Calculated properties

With GGA-PBE, we obtain for the (11-20) ZrTaC₂ surface (R-3m, No. 166) (4.8 Å thin film) (remark: doubtful: it includes the strain energy of another functional's geometry) a γ_surf of 3.5 J m⁻².
Calculations on the (11-20) ordered Ga₀.₅Al₀.₅As surface (P3m1, No. 156) (4.0 Å thin film) with HSE06@PBE yield a VBM depth below vacuum of 6.0 eV.
With GGA-PBEsol, we obtain for Ni2Cu3Au3 (P2/m) (remark: doubtful: the average over energy may be far from the value at the Fermi level itself, and can even change the other way) a DOS within ~0.4 eV of E_F of 0.604 states/eV per atom.
Calculations on Cu substituting for Ni in Zr2Ni (I4/mcm) (under +1.2% of biaxial strain in the (001) plane, 25% Cu) with rSCAN yield a DOS within ~0.4 eV of E_F of 1.055 states/eV per atom.
With HSE06@PBE, we obtain for the (100) InGa₂N₃ surface (Cmc2₁, No. 36) (5.0 Å thin film) a VBM depth below vacuum of 6.7 eV.
With DFT-LDA, we obtain for a neutral sulfur antisite on the carbon site (S_C) in Al₂CS (R3m, No. 160) (28-atom host supercell) a calculated largest spacing between adjacent energy levels near the Fermi level of 1.078 eV and a calculated E_LUMO − E_HOMO of 0.000 eV.
With GGA-PBE, we obtain for the (010) surface of CoNiGeSi (P21/m) (8.1 Å film) an E_vac − E_F of 4.6 eV.
With PBE+D3(BJ), we obtain for a neutral tin antisite on the platinum site (Sn_Pt) in SnPtTe₄ (P2/m, No. 10) (24-atom host supercell) an average nearest-neighbor outward relaxation at the defect site of 0.222 angstrom and a greatest distance moved by any host atom of 0.234 angstrom.
With GGA-PBE, we obtain for GeSi₂N₄ (Pm, No. 6) a calculated largest spacing between adjacent energy levels near the Fermi level of 3.493 eV and a calculated E_LUMO − E_HOMO of 3.493 eV.
With PBE+D4, we obtain for a slab cut parallel to the (10-10) plane of ZnO (zinc oxide) (approximately 8 Å thick, with Se on the outermost O sites) a calculated electronic band gap of 0.0 eV.
With r²SCAN, we obtain for Na₃CaYSe₄ (P-43m, No. 215) a calculated largest spacing between adjacent energy levels near the Fermi level of 3.085 eV and a calculated E_LUMO − E_HOMO of 3.085 eV.
With HSE, we obtain for a two-dimensional crystal of Sc₂Ge₂Se₅ (P-3m1, No. 164) (2L) a calculated electronic band gap of 1.3 eV.
Calculations on a selenium atom occupying a bromine lattice site (Se_Br) in LiBr (lithium bromide) (I4/mmm, No. 139) (+2% (001) epitaxial strain, dopant fraction 1/16) with GGA-PBE yield a unit-cell parameter a of 3.973 angstrom, a c-axis length of 5.468 angstrom, an avg. dopant–NN distance (6 neighbors) of 2.759 angstrom and a ΔV/V (per-atom volumes) of 0.720 %.
With GGA-PBEsol, we obtain for a chlorine atom occupying a sulfur lattice site (Cl_S) (next to 3 Mo) in ordered W₀.₅Mo₀.₅SSe (P3m1, No. 156) (-1.5% (0001) epitaxial strain, dopant fraction 1/8) (remark: doubtful: it includes the strain energy of another functional's geometry) a substitution energy E_sub of 1.1 eV.
With GGA-PBE, we obtain for the (001) surface of IrPtSi2 (P21/m) (12.2 Å film) a mean NN distance of 2.409 angstrom, a slab thickness between the outermost nuclei of 10.75 angstrom and a minimum distance between any two atoms of 2.391 angstrom.
With r2SCAN+rVV10, we obtain for a neutral selenium antisite on the germanium site (Se_Ge) (site 2 of 2) in ordered GeSb₂Se₀.₅Te₃.₅ (P1, No. 1) (28-atom host supercell) an average nearest-neighbor outward relaxation at the defect site of 0.297 angstrom and a greatest distance moved by any host atom of 0.330 angstrom.